First-principles data

Calculations on YB$_{3}$O$_{6}$ [P6$_{3}$/mmc, hexagonal] with r2SCAN yield an average surface energy of the equilibrium crystal shape of 0.58 J m-2, a percentage of total facet area from the dominant form in the equilibrium morphology of 74 %, a flatness of the equilibrium crystal shape of 2.3, an elongation of the equilibrium morphology of 1, a particle sphericity from the Wulff construction of 0.80 and an energy of formation for a particle 5 nanometres in size of -2.791 eV per atom.
With HSE06, we obtain for Sr$_{2}$HfGeO$_{6}$ [I4/m, tetragonal] a calculated minimum direct band gap of 6.45 eV.
Calculations on MgAlAsTe [Pca2$_{1}$, orthorhombic] with HSE06 yield a calculated minimum direct band gap of 2.82 eV, a calculated E$_{g}$^SOC of 2.64 eV, a crystallographic density D$_{x}$ of 3.81 g/cm3 and an energy relative to competing phases of 68 meV atom⁻¹.
With r2SCAN, we obtain for Mo11N16 [R-3m] a formation energy of -0.5 eV per atom.
Calculations on Ta$_{3}$CrC$_{4}$ [Pm-3m, cubic] with r2SCAN yield a formation energy of -0.5 eV per atom.
Calculations on the Hf$_{2}$NbMo$_{2}$C$_{4}$H (010) surface [C2/m, monoclinic] with r2SCAN (remark: on (010), N next to Hf, H to Mo) yield a final-state energy for NH$_{3}$ dissociation onto adjacent sites (r2SCAN) of -0.62 eV.
With PET-MAD, we obtain for the (10-10) surface of Ti2Cd2B3 [P-3m1] an adsorption energy of intact H$_{2}$ from a machine-learned potential, with geometries optimized by the same potential of -0.60 eV.
Calculations on the Ni$_{4}$Zn$_{2}$AlGe (111) surface [Pmmm, orthorhombic] (no spin) with r2SCAN yield a surface energy per unit area of 1.5 J m-2.
With r2SCAN, we obtain for NaAuIn$_{3}$Pb [P4/nmm, tetragonal] a crystallographic density D$_{x}$ of 8.05 g/cm3, an energy relative to competing phases of 16 meV atom⁻¹, a cohesive energy (E$_{coh}$) of 2.68 eV per atom and a Fermi-level density of states of 0.25 per eV per atom.
Calculations on hR24-WB3 [R-3m] with PBEsol yield a shear modulus of 249 GPa and an elastic modulus of 585 GPa.
With r2SCAN+rVV10, we obtain for In$_{4}$TiO$_{4}$ [I-4, tetragonal] a crystallographic density D$_{x}$ of 5.65 g/cm3, an energy relative to competing phases of 234 meV atom⁻¹, a cohesive energy (E$_{coh}$) of 4.59 eV per atom and a Fermi-level density of states of 0.03 per eV per atom.
With r2SCAN, we obtain for the ordered Sc$_{3}$In$_{0.5}$Ga$_{0.5}$ (10-13) surface [P-6m2, hexagonal] a surface energy per unit area of 1.4 J m-2.
Calculations on the (0001) surface of In3Hf6N4 [P-6m2] with r2SCAN yield a surface energy per unit area of 0.8 J m-2.
With r2SCAN+rVV10, we obtain for Cs$_{2}$Au$_{3}$Sb$_{3}$ [C2, monoclinic] a magnetization M of 0.0 Bohr magnetons per atom.
Calculations on α-Dy$_{2}$S$_{3}$ with DD-r2SCANH (remark: 4f levels left out) yield an E$_{g}$^dir − E$_{g}$ (DD-r2SCANH) of 0.04 eV.
Calculations on RbDySe2 [R-3m] with r2SCAN+rVV10 yield a cell volume per atom of 30 Å^3/atom.